Calculated properties

We ran r2SCAN on AlNbO4 [P2/c] and found that its B0 is 221 GPa.
When LaSc3S4 [Pm-3m] (+0.75% biaxial strain in the (001) plane) is calculated with SCAN+rVV10, the cell volume per atom is 20.2 Å³/atom.
We ran LDA on ordered BaRhSi1.5Ge1.5 [C2] (remark: doubtful: it includes the strain energy of another functional's geometry) and found that its heat of formation is -0.61 eV per atom.
When MgSbO2F [P21/m] (-1% uniaxial strain along [001]) is calculated with r²SCAN+rVV10, the cell volume per atom is 13.1 Å³/atom.
When rock-salt CsF [Fm-3m] (+2.25% biaxial strain in the (001) plane, other dimensions held) is calculated with r²SCAN+SOC (remark: doubtful), the directional harmonic mean hole mass ⟨1/mh*⟩⁻¹ is 1.958 mₑ.
When MgNi5 [Cmmm] is calculated with HSE06, the computed bandgap energy is 0.00 eV.
We ran r2SCAN on In3Ga2As5 [I-4m2] and found that its heat of formation is -0.39 eV per atom.
When Ba3Sr4O7 [Immm] (-3.6% uniaxial strain along [001], other dimensions held) is calculated with PBEsol, the strain energy per atom is 11.55 meV per atom and the uniaxial stress (+ tensile, − compressive) is -5.739 GPa.
When NbSe2Cl2 [C2/m] is calculated with HSE06+D3, the Cl-site bond length averaged over the 2 nearest neighbours is 2.593 Å.
When ordered Ta0.5Nb0.5C [P-6] is calculated with WC, the heat of formation is -0.12 eV per atom.
When CuAlSnTe4 [I-4] is calculated with LAK, the cell volume per atom is 33.7 Å³/atom.
When ordered Mg0.4Hg0.6Se0.6Te0.4 [R3m] (+3% biaxial strain in the (0001) plane, other dimensions held) is calculated with r2SCAN, the average distance from each atom to its closest neighbor is 2.710 Å, the shortest bond length from Se to its first coordination sphere is 2.600 Å and the largest Se–ligand distance in the first coordination shell is 2.770 Å.